{"compound": "CaO₂Pb", "space_group": "Pnma", "system": "at 8 GPa", "method": "r2SCAN", "static dielectric constant": 15}